We ran HSE06 on r2SCAN geometries on an O atom (bonded to 4 Zn; 3.91 Å from the defect) at an O vacancy holding one H (charge -1; as H on metal; the missing O was bonded to 1 In and 3 Zn; nearest metals Zn at 1.8 Å, Zn at 2.2 Å, In at 2.3 Å, Zn at 2.5 Å and Zn at 3.1 Å) in amorphous In-Zn-O with In:Zn = 1:5 (remark: such values missed their lab check; a learned potential made the glass; it may ionize in a larger cell; metals trap two of the electrons, and in HSE06 such forms are almost never as stable as charge +1) and found that its ¹⁷O quadrupole coupling C_Q (eQV_zz/h) is 1.10 MHz.

We ran B2GP-PLYP-D3(BJ)//ωB97X-D3(BJ) on the gas-phase dissociation GaCl3(SMe2) → GaCl2(SMe2) + Cl (remark: not checked against measurements) and found that its BDE at 0 K is 4.41 eV.

We ran r2SCAN-D4//ωB97X-D3(BJ) on the H-loss channel forming MoOCl⁻ in DEA to gaseous Mo(O)HCl (remark: not checked against measurements; a ground state's spin is unsure) and found that its thermochemical onset at 0 K is 1.61 eV.

We ran r²SCAN on an O atom (bonded to 1 Ga and 3 Zn at 1.81 to 2.23 Å) in amorphous In-Ga-Zn-O (In:Ga:Zn = 1:1:4) (melt-quench model no. 1, without defects) (remark: such values missed their lab check; a learned potential made the glass) and found that its ¹⁷O quadrupole coupling C_Q (eQV_zz/h) is -2.26 MHz and its ηQ is 0.85.

We ran B2GP-PLYP-D3(BJ)//ωB97X-D3(BJ) on the gas-phase dissociative electron attachment e⁻ + NbCl4(NCO) → NbCl4 + NCO⁻ (remark: not checked against measurements) and found that its thermochemical onset at 0 K is -0.15 eV.

We ran r2SCAN with HSE06 band edges + a polaron self-interaction correction on substitutional magnesium on the zirconium site (Mg_{Zr}) in HfO4Zr [Cmmm] (remark: the host's gap may be too narrow; the carriers probably lie mostly on the host's atoms) and found that its ε(−1/−2) − Ev is 0.92 eV and its Ec − ε(−1/−2) is 4.38 eV.

We ran HSE on Cu on Si's site in α-quartz SiO2 [P3221] (net spin 3 μB at charge 0 and 2 μB at charge -1) and found that its offset ΔQ of the potential energy curve minima for charge states 0 and -1 is 2.97 amu^½ Å and its ΔR_max between charge states 0 and -1 is 0.22 Å.

We ran ωB97M-V//ωB97X-D3(BJ) on ion-pair production in the gas phase (e + RhOBr → RhBr⁺ + O⁻ + e) (remark: not checked against measurements; unsure, as CCSD(T) disagrees) and found that its thermochemical onset at 0 K is 10.80 eV.

We ran ωB97M-V//ωB97X-D3(BJ) on gaseous Ti(NMe2)(OH)⁺ (cation of: (dimethylamido)(hydroxo)titanium) and found that its ground-state 2S + 1 value is 2.

We ran r2SCAN-D4//ωB97X-D3(BJ) on the gas-phase ion-pair formation e⁻ + Si(CH2tBu)(OMe)3 → Si(OMe)3⁻ + CH2tBu⁺ (rearranged) + e⁻ (remark: not checked against measurements) and found that its thermochemical onset at 0 K is 8.91 eV.

When a V_Ga–H complex near the a-Al2O3/a-InGaZnO4 interface (at a depth of 2.2 Å in amorphous InGaZnO4 from interface 1) is calculated with HISS (remark: one site in one model; includes a wider rearrangement of the stack; the passivant doesn't stay bonded at the defect; its depth differs with its charge; not checked against measurements), the E_bind of H (isolated-atom reference, positive = stable against loss of the atom), same charge +3 with and without the atom is 4.20 eV, the E_bind of H (isolated-atom reference, positive = stable against loss of the atom), same charge +2 with and without the atom is 5.07 eV, the E_bind of H (isolated-atom reference, positive = stable against loss of the atom), same charge +1 with and without the atom is 4.36 eV and the binding energy Eb referenced to an isolated H atom, positive for a bound state, for the Fermi level at the middle of the amorphous InGaZnO4 band gap is 4.73 eV.

When a normal Ge-Ge bond near the interface between nitrided GeO2 and Ge(001) (1.1 Å into the Ge from interface 2, total charge 0, reaction: among the atoms of Ge-Ge + HF, a step that breaks Ge-Ge and F-H and forms Ge-H, Ge-H and Ge-F) is calculated with RPBE (remark: one path at one site in one model; not checked against measurements), the energy of the initial state with respect to the neutral site plus free HF is 0.55 eV and the ΔEFS vs. neutral site + HF(g) is 1.24 eV.

When substitutional nitrogen on the silicon site (N_{Si}) in zinc-blende GeSi (ordered alloy, total magnetic moment 0 μB for q = +1 and 1 μB for q = 0) is calculated with r²SCAN (remark: such barriers missed their lab check, and real ones can be far lower), the Marcus barrier height for electron trapping at the defect with charge +1 is 1.59 eV, the classical hole-capture energy barrier from the crossing of the configuration-coordinate curves, initial charge 0 is 0.32 eV and the Marcus barrier for valence-band hole capture by the 0 charge state is 0.32 eV.

We ran r2SCAN+rVV10 on GaN, layered hexagonal, buckling suppressed by constraint, La dopant on 16.7% of cation sites (film constrained in plane to the (0001) net of the wurtzite phase, equibiaxial strain -2%, alloy modeled by one Ga40La8N48 SQS) (remark: the same calculation in HSE06 missed its lab check) and found that its computed energy band gap (counting any defect levels) is 1.23 eV.

We ran r2SCAN with HSE06 band edges on substitutional tellurium (Te_{Si}) in Si (best-case growth conditions for incorporation, μ_Te = -0.21 eV and μ_Si = 0 eV with the elemental standard states as zero) (remark: not checked against measurements) and found that its energy of formation for net charge +2 with the electron chemical potential at the VBM is 0.84 eV, its energy of formation for net charge +1 with the electron chemical potential at the VBM is 1.48 eV, its energy of formation for net charge 0 with the electron chemical potential at the VBM is 2.42 eV and its defect formation energy at mid-gap is 1.98 eV.

We ran r2SCAN+rVV10 on orthorhombic Pca2_1 HfO2 with Gd and Ce on 6.25% and 3.12% of the cation sites and compensating V_O on 1.56% of the O sites (zero pressure, single Hf29Gd2CeO63 SQS realization, uniform (no nucleation or domain walls) switching via Pbcm with through-plane O displacement past the cations) and found that its average anion displacement relative to the cations is 0.715 Å and its average dynamical charge per anion along the switching path is -2.05 e.